Langmuir–Hinshelwood step acac(ad) + O(ad) → CH3C(O)CHC(CH2)O(ad) + OH(ad) on Ir(100), acac: acetylacetonate by r²SCAN+rVV10//rev-vdW-DF2 (remark: not checked against measurements) -> ΔrE for separately adsorbed species -0.80 eV
reaction Ti(CH3CH(CH3)O)4* → Ti(CH3CH(CH3)O)3* + CH3CH(CH3)O* on Si/Ti-terminated C54-TiSi2(131) (axes a < b < c) by RPBE//rev-vdW-DF2 (remark: this method puts whole depositions too far uphill) -> ΔrE for separately adsorbed species -1.82 eV
hydrogen-terminated Si(110) surface, reaction H* + H* → H2(g) (recombinative desorption) at two top atoms that face each other across a trough (Si-H and Si-H), 1.25 nm² cell by r²SCAN+rVV10 (remark: not checked against measurements) -> ΔE_rxn (separated products) 2.28 eV, energy change of reaction up to the adsorbed products 2.26 eV, desorption energy of the gaseous product 0.02 eV
the reaction Al(CH3)3* → Al(CH3)2* + CH3* on Al-terminated RuAl(100) precovered with 22.3 Ru per nm², 1.07 nm² cell by rev-vdW-DF2 (remark: this method puts whole depositions too far uphill; the program warned about an electronic state; an adsorbed state may be short-lived; it may split as it lands; the surface itself rearranges; the layer rearranges into a lower form than its reference; the layer has a lower arrangement that the search missed; the layer is metastable) -> ΔrE for separately adsorbed species -0.58 eV
cyclo[C(CH2O)CHCHCHCH]* + * → cyclo[C(CH2)CHCHCHCH]* + O* over Rh(100) by RPBE//rev-vdW-DF2 (remark: not checked against measurements) -> ΔrE for separately adsorbed species -0.32 eV
dissociation of adsorbed Al(N(CH3)2)3F into adsorbed Al(N(CH3)2)3 and adsorbed F on Al-terminated D0₂₃-ZrAl3(110) by rev-vdW-DF2 (remark: this method puts whole depositions too far uphill) -> ΔrE for separately adsorbed species -0.21 eV
splitting of chemisorbed CH2CH(CH2)NH2 into adsorbed CH2CH(CH2)NH and a hydrogen adatom on Al-terminated NiAl(100) by RPBE//rev-vdW-DF2 (remark: not checked against measurements) -> ΔrE for separately adsorbed species -0.75 eV
amorphous Ta2O5 with 4.7 OH per nm², reaction O-H* + O-Ti(OiPr)3* → (O)2Ti(OiPr)2* + iPrOH (later ligand exchange; following O-H* + Ti(OiPr)4 → O-Ti(OiPr)3* + iPrOH; the grafted Ti is bonded to two O and one OH of the surface), 1.27 nm² cell by ωB97M-V//r²SCAN+rVV10 (remark: not checked against measurements; one patch of a glass that a learned potential made; the initial surface has a lower form) -> ΔE_rxn (separated products) 1.78 eV, E_rxn to the isolated products, best site sampled 0.84 eV, energy change of reaction up to the adsorbed products -0.10 eV
elementary step SiHCl3* → SiHCl2* + Cl* over Co/Si-terminated CoSi(100) with 20.5 Co adatoms per nm², 1.17 nm² cell by rev-vdW-DF2 (remark: not checked against measurements; it may split as it lands; an adsorbed state may be short-lived) -> ΔrE for separately adsorbed species -2.39 eV
WBr* → W* + Br* on Si-terminated tetragonal WSi2(112) with 14.5 Si/nm² precoverage, 1.24 nm² cell by RPBE//rev-vdW-DF2 (remark: this method puts whole depositions too far uphill; the surface itself rearranges; the layer rearranges into a lower form than its reference; an adsorbed state may be short-lived; the search may have missed a lower arrangement of the layer) -> ΔrE for separately adsorbed species -0.14 eV
CH3CCH2* dissociating to CH2CCH2* + H* on Al/Cu-terminated η2-CuAl(001) (b < c < a) by r²SCAN+rVV10//rev-vdW-DF2 (remark: not checked against measurements) -> ΔrE for separately adsorbed species -0.28 eV
otherwise bare Ge(001)-(2×1), reaction AsH2* → AsH* + H* (decomposition of an adsorbed fragment; the group's H moves to a surface Ge atom that is three or more bonds from its site, and its As atom bonds to a surface Ge atom that is two bonds from its site) at the two atoms of one dimer (Ge-AsH2 and Ge-H), 2.56 nm² cell by rev-vdW-DF2//r²SCAN+rVV10 (remark: not checked against measurements) -> reaction energy to the product, at the best site found -0.16 eV
the reaction Ir(CH2CHCH)* → Ir* + CH2CHCH* on Al/Ir-terminated IrAl(110) precovered with 5.9 Al(CH3) per nm², 1.02 nm² cell by r²SCAN+rVV10//rev-vdW-DF2 (remark: this method puts whole depositions too far uphill; the layer rearranges into a higher form than its reference, and a lower one may exist; an adsorbed state may be short-lived) -> ΔrE for separately adsorbed species 1.23 eV
step TiCl4(ad) + Si(ad) → TiCl3(ad) + SiCl(ad) on the Si/Ti termination of Ti5Si3(0001) by RPBE//rev-vdW-DF2 (remark: this method puts whole depositions too far uphill; the program warned about an electronic state) -> ΔrE for separately adsorbed species -0.70 eV
Al(CH3)2ClI(ads) → Al(CH3)2I(ads) + Cl(ads) on Al/Cu-terminated θ-CuAl2(101) by optB88-vdW//rev-vdW-DF2 (remark: this method puts whole depositions too far uphill; an adsorbate has partly split) -> ΔrE for separately adsorbed species -0.16 eV
CH3OH(ads) → CH3O(ads) + H(ads) on tetragonal MoSi2(110) (Mo/Si termination) by r²SCAN+rVV10//rev-vdW-DF2 (remark: not checked against measurements) -> ΔrE for separately adsorbed species -0.26 eV